DFT results

With EAM (force field), we obtain for tetragonal Pd₆AuPt (P4/mmm, no. 123) a bulk modulus of 189 GPa.